Simulation summary

## TiZrN (Pmmn, no. 59), substitutional Hf impurity at the Zr site, 25% Hf doping
r2SCAN+SOC results
density of states within about 0.4 eV of the Fermi energy: 0.647 states/eV per atom

## In2PdLa2 (110) surface (C2/m, no. 12), 11.2 Å thin film
hybrid DFT (HSE06) results
remark: doubtful: it includes the strain energy of another functional's geometry
surface energy: 0.91 J/m^2